isolated system of one neutral fluorine atom and one neutral technetium atom, lowest electronic state found, relative to the separated-atom limit; scalar-relativistic r2SCAN (remark: not checked against measurements); E_int at R = 0.2 Å: 7364.3 eV; E_int at R = 0.25 Å: 4589.0 eV; E_int at R = 0.3 Å: 2988.0 eV; E_int at R = 0.35 Å: 2031.9 eV; E_int at R = 0.4 Å: 1438.3 eV; E_int at R = 0.45 Å: 1050.3 eV
isolated system of one neutral sodium atom and one neutral tungsten atom, lowest electronic state found, relative to the separated-atom limit; scalar-relativistic PBE0 (remark: not checked against measurements; lacks spin-orbit coupling, which matters here); E_int at R = 0.9 Å: 144.0 eV; E_int at R = 1 Å: 95.33 eV; E_int at R = 1.1 Å: 63.54 eV; E_int at R = 1.2 Å: 42.01 eV; E_int at R = 1.3 Å: 28.19 eV; E_int at R = 1.4 Å: 19.16 eV
an isolated pair of neutral Os atoms, lowest electronic state found, relative to the separate atoms; scalar-relativistic LDA (remark: not checked against measurements; lacks spin-orbit coupling, which matters here); E_int at R = 1.1 Å: 170.7 eV; E_int at R = 1.2 Å: 100.5 eV; E_int at R = 1.3 Å: 57.37 eV; E_int at R = 1.4 Å: 30.73 eV; E_int at R = 1.5 Å: 14.49 eV; E_int at R = 1.6 Å: 4.712 eV
isolated system of one neutral calcium atom and one neutral platinum atom, lowest electronic state found, relative to the separated-atom limit; scalar-relativistic ωB97M-V (remark: not checked against measurements; lacks spin-orbit coupling, which matters here); E_int at R = 1.6 Å: 6.011 eV; E_int at R = 1.8 Å: 0.254 eV; E_int at R = 2 Å: -2.030 eV
isolated system of one neutral calcium atom and one neutral tellurium atom, lowest electronic state found, relative to the separated-atom limit; scalar-relativistic CCSD(T) (remark: not checked against measurements); E_int at R = 2 Å: 2.797 eV; E_int at R = 2.2 Å: -0.310 eV; E_int at R = 2.4 Å: -1.748 eV
isolated system of one neutral scandium atom and one neutral arsenic atom, lowest electronic state found, relative to the separated-atom limit; scalar-relativistic CCSD(T) (remark: not checked against measurements; less sure, as one determinant describes the pair poorly); E_int at R = 1.3 Å: 30.88 eV
isolated system of one neutral nitrogen atom and one neutral lanthanum atom, lowest electronic state found, relative to the separated-atom limit; scalar-relativistic Hartree-Fock (remark: not checked against measurements); E_int at R = 0.2 Å: 7239.7 eV; E_int at R = 0.25 Å: 4454.1 eV; E_int at R = 0.3 Å: 2939.3 eV; E_int at R = 0.35 Å: 2047.6 eV; E_int at R = 0.4 Å: 1468.7 eV; E_int at R = 0.45 Å: 1067.7 eV
isolated system of one neutral argon atom and one neutral nickel atom, lowest electronic state found, relative to the separated-atom limit; scalar-relativistic ωB97M-V (remark: not checked against measurements); E_int at R = 1.1 Å: 41.02 eV; E_int at R = 1.2 Å: 26.34 eV; E_int at R = 1.3 Å: 16.74 eV; E_int at R = 1.4 Å: 10.52 eV; E_int at R = 1.5 Å: 6.579 eV; E_int at R = 1.6 Å: 4.144 eV
isolated system of one neutral oxygen atom and one neutral antimony atom, lowest electronic state found, relative to the separated-atom limit; scalar-relativistic PBE0 (remark: not checked against measurements); E_int at R = 0.2 Å: 7599.2 eV; E_int at R = 0.25 Å: 4688.4 eV; E_int at R = 0.3 Å: 3078.7 eV; E_int at R = 0.35 Å: 2139.0 eV; E_int at R = 0.4 Å: 1544.9 eV; E_int at R = 0.45 Å: 1131.0 eV
isolated system of one neutral sulfur atom and one neutral xenon atom, lowest electronic state found, relative to the separated-atom limit; scalar-relativistic LDA (remark: not checked against measurements); E_int at R = 0.6 Å: 920.4 eV; E_int at R = 0.7 Å: 555.5 eV; E_int at R = 0.8 Å: 352.6 eV; E_int at R = 0.9 Å: 236.4 eV; E_int at R = 1 Å: 161.7 eV; E_int at R = 1.1 Å: 111.0 eV
isolated system of one neutral silicon atom and one neutral argon atom, lowest electronic state found, relative to the separated-atom limit; scalar-relativistic MP2 (remark: not checked against measurements); E_int at R = 1 Å: 80.05 eV; E_int at R = 1.1 Å: 53.46 eV; E_int at R = 1.2 Å: 35.28 eV; E_int at R = 1.3 Å: 23.26 eV; E_int at R = 1.4 Å: 15.40 eV; E_int at R = 1.5 Å: 10.28 eV
isolated system of one neutral chlorine atom and one neutral calcium atom, lowest electronic state found, relative to the separated-atom limit; scalar-relativistic Hartree-Fock (remark: not checked against measurements); E_int at R = 0.45 Å: 1055.2 eV; E_int at R = 0.5 Å: 798.7 eV; E_int at R = 0.6 Å: 490.2 eV; E_int at R = 0.7 Å: 321.6 eV; E_int at R = 0.8 Å: 212.1 eV; E_int at R = 0.9 Å: 136.5 eV